Calculated properties

optB88-vdW//r2SCAN+rVV10 gives the reaction [C7H8N]* + MoCl5 → Cl* + [C7H8N]MoCl4 at a full inhibitor layer of p-toluidine (bound by toluidine → C7H8N* + ½ H2; 5.6 per nm²) on TiN(100) (clean surface) (simulation cell cross-section 1.78 nm²) (remark: not checked against measurements; from a constrained structure, not a true saddle; the adsorbed precursor is ionized, so this holds only at about one per cell) an activation energy E_a referenced to the adsorbed state of 8.16 eV.
optB88-vdW//r2SCAN+rVV10 gives the reaction Cu(hfac)2 → Cu(hfac)* + hfac* (Cu(hfac)2 = bis(hexafluoroacetylacetonato)copper) at a full inhibitor layer of aniline (bound by aniline → C6H6N* + ½ H2; 5.4 per nm²) on bare Cu(111) (1.48 nm² cell) (remark: not checked against measurements; a lower path may exist; an inhibitor lifts off the surface, over an unknown barrier; crowded by its periodic images; from a constrained structure, not a true saddle; includes a rearrangement of the surface; the inhibitors move aside, over an unknown barrier) an activation energy E_a referenced to the adsorbed state of 7.00 eV.
RPBE//r2SCAN+rVV10 predicts that the reaction C2H6Si* → CH3* + CH3Si* at a full inhibitor layer of dichlorodimethylsilane (bound by SiMe2Cl2 → SiC2H6* + 2 Cl*; 2.0 per nm²) on pristine W(110) (simulation cell cross-section 1.48 nm²) (remark: r2SCAN+rVV10 missed its lab check on layers' densities and losses; other bonds change too) has an activation barrier of 0.38 eV.
optB88-vdW//r2SCAN+rVV10 gives the reaction C4H7O2* + H2 → nPrCOOH + H* at a full inhibitor layer of butanoic acid (bound by nPrCOOH + OH* → C4H7O2* + H2O; 3.4 per nm²) on amorphous SiO2 with 4.1×10¹⁴ OH/cm² (simulation cell cross-section 1.45 nm²) (remark: r2SCAN+rVV10 missed its lab check on layers' densities and losses; a lower path may exist; one patch of a glass that a learned potential made; the saddle covers only part of the step; the slab has a lower form) an activation energy E_a referenced to the adsorbed state of 1.61 eV and an apparent barrier (transition state vs. separated reactants) of 1.44 eV.
HSE06-D3(BJ)//r2SCAN+rVV10 gives the reaction C5H13O3Si* + H* → C5H14O3Si at a full inhibitor layer of trimethoxy(propyl)silane (bound by Si(nPr)(OMe)3 + H* → SiC5H13O2* + CH4O; 2.0 per nm²) on a-WO3 with 4.1 OH/nm² (W native oxide model) (simulation cell cross-section 1.46 nm²) (remark: r2SCAN+rVV10 missed its lab check on layers' densities and losses; one patch of a glass that a learned potential made; the reference surface relaxed to a lower form) an activation barrier of 1.90 eV and a ΔE_r (products adsorbed on the surface) of 0.47 eV.
optB88-vdW//r2SCAN+rVV10 predicts that the reaction MoCp2H2 → MoH(C5H5)2* + H* (MoCp2H2 = bis(cyclopentadienyl)dihydridomolybdenum) at a full inhibitor layer of acetic acid (bound by AcOH → C2H3O* + O* + ½ H2; 3.9 per nm²) on pristine Mo(110) (simulation cell cross-section 1.54 nm²) (remark: not checked against measurements; a higher saddle may lie on the way; a spectator ligand has slipped on or left its metal) has an activation energy E_a referenced to the adsorbed state of 0.85 eV.
rev-vdW-DF2//r2SCAN+rVV10 predicts that the reaction Hf(MeCp)2Me(OMe) → Hf(MeCp)2(OMe)* + Me* (Hf(MeCp)2Me(OMe) = methoxo(methyl)bis(methylcyclopentadienyl)hafnium) on Ru(0001), with a quarter layer of O in hcp hollows (2×2) (1.01 nm² cell) (remark: r2SCAN+rVV10 missed its lab check on barriers; a lower path may exist; crowded by its periodic images) has an activation energy E_a referenced to the adsorbed state of 0.12 eV and an apparent barrier (transition state vs. separated reactants) of -1.19 eV.
HSE06-D3(BJ)//r2SCAN+rVV10 gives the reaction MoH2(C5H5)* + H2 → MoH3* + CpH on amorphous Al2O3 with 7.2 OH per nm², carrying the product of O-H* + MoCp2H2 → O-MoH2(C5H5)* + CpH (simulation cell cross-section 1.11 nm²) (remark: not checked against measurements; a lower path may exist; a spin crossing wasn't calculated; one patch of a glass that a learned potential made; the slab has a lower form) an activation energy E_a referenced to the adsorbed state of 1.48 eV and an apparent barrier (transition state vs. separated reactants) of 1.36 eV.